Crystal	Symmetry	System	Method	Remark	Result
MnAu4Ag(101) surface	P4/mmm	thickness t = 12.5 Å	BEEF-vdW	not the ground state	work function 4.93 eV
CaLaPd4Ga2	P-6m2	-	OFR2	-	density of states within about 0.2 eV of the Fermi level 0.503 states/eV per atom
GeSi15	Pmm2	neutral V_Si center (site 3 of 11), germanium-rich, 32 atoms/cell	r2SCAN	-	formation energy 3.88 eV
Bi5SbS3Te6	Cm	-	HISS+SOC	doubtful: the gap is so narrow that the bands may be crossed or inverted	theoretical smallest direct gap 0.103 eV
Au2Ag7	P-62m	-	PET-OMat-S (machine-learned potential)	-	volume 18.0 Å³ per atom
IrCo	R-3m	(10-11) surface, 9.1 Å film	PET-OMat-S (machine-learned potential)	doubtful: the cells may differ in a second way, such as a distortion that only some of them made, so their differences needn't come from the stated change	surface energy 2.31 J/m²
K2CoSnO4	I-4	neutral K vacancy (site 2 of 2), 32-atom cell	r2SCAN	-	mean outward shift of the defect site's first shell of neighbours 0.070 Å; largest shift of a host atom 0.233 Å
CdSnAsSb(010) surface	Cc	thickness t = 13.4 Å	HLE16	-	electron affinity 5.23 eV
B11 TiAg	P4/nmm	Hf_Ti center, 1 out of 16	r2SCAN	-	density of states within about 0.4 eV of the Fermi level 0.509 states/eV per atom
MgHfPd2	P63/mmc	neutral Hf_Mg center, supercell size: 32 atoms	OFR2	-	density of states within about 0.4 eV of the Fermi level 0.605 states/eV per atom
SrCaGa4	F-43m	Na substituting for Sr, 25% Na	r2SCAN	-	lattice constant a 7.987 Å; mean distance from the doped site to its 16 nearest neighbours 3.306 Å; change in volume per atom -1.410 %
Y4PtGa3	Cm	neutral Pt_Y center (next to 5 Ga and 2 Pt), 32-site supercell, all Δμ = 0 relative to the elemental phases	MACE-MPA-0 (machine-learned potential)	-	formation energy 0.63 eV
MgY2ScC	P4/mmm	Hf_Sc center, 1 out of 6	MACE-MPA-0 (machine-learned potential)	-	substitution energy 0.08 eV
KMg2Cd2As3	R-3m	-	PET-MAD-S 1.6 (machine-learned potential)	-	formation energy -0.61 eV per atom
In3AlN2As2(010) surface	Cm	thickness t = 5.5 Å	HSE06	-	ionization potential 5.29 eV
Ti4TaAl5	P4/mmm	(110) surface, 7.9 Å film	AM05	-	density of states within about 0.2 eV of the Fermi level 0.953 states/eV per atom
Ag2B2SSe3	C2	Te_Se center (site 1 of 2), 1 out of 12	RS-DDH	-	theoretical widest gap near the Fermi level 2.350 eV; theoretical gap between filled and empty levels 2.350 eV
MgCdZnS3	Cm	Ga_Cd center, 16.7% Ga doping	DD-PBE0	-	theoretical widest gap near the Fermi level 2.378 eV; theoretical gap between filled and empty levels 0.000 eV
VWSi4	P4/mmm	Ga_Si center (next to 5 Si, 1 V and 4 W), 1 out of 16	r2SCAN-L	doubtful: it includes the strain energy of another functional's geometry	substitution energy 0.71 eV
La3AlS6	R3	-	HSE06	-	formation energy -1.98 eV per atom
CaCr2B6	Immm	Fe_Cr center, 1 out of 6	PBEsol	-	spin polarisation near the Fermi level -0.06 %; net spin moment of the cell 0.240 μB; largest spin moment on one atom 0.146 μB
RhCo5Ni2(100) surface	Pmmn	thickness t = 6.0 Å	PBEsol	-	net magnetic moment 1.39 μB per atom
TiVN(11-20) surface	P3m1	thickness t = 7.2 Å	optB88-vdW	doubtful: it includes the strain energy of another functional's geometry	surface energy 3.07 J/m²
Ni6Cu3Sn2Sb	P-3m1	(10-10) surface, 7.2 Å film	PBEsol	-	surface energy 1.45 J/m²
BaIn2Te4	P4/nbm	(101) surface, 10.9 Å film	vdW-DF3-opt2	-	electron affinity 4.31 eV
CaGa3Al(100) surface	I4mm	thickness t = 6.5 Å	HSE06	-	theoretical band gap 0.00 eV
Zr4NbAu3	P4/mmm	Cd_Au center (8-fold site), 1 out of 12	r2SCAN-L	-	density of states within about 0.4 eV of the Fermi level 1.142 states/eV per atom
Cu2GaAlO4	P-3m1	Sn substituting for Ga, 1 in 4	SevenNet-0 (machine-learned potential)	-	substitution energy 1.83 eV
CaBiSbO6	P312	-	r2SCAN	-	formation energy -1.82 eV per atom
LaPtPdIn	-	(10-10)-oriented film, thickness: approx. 8 Å	HSE06	-	density of states within about 0.2 eV of the Fermi level 0.499 states/eV per atom
ScSbSe2Te	-	S substituting for Te (next to 3 Sb) in a sheet, 1 in 6	vdW-DF3-opt2	doubtful: it includes the strain energy of another functional's geometry	substitution energy -0.47 eV
Ag4SSe	P4mm	Pb_Ag center, 1 out of 16	BLYP	doubtful: it includes the strain energy of another functional's geometry	substitution energy 0.33 eV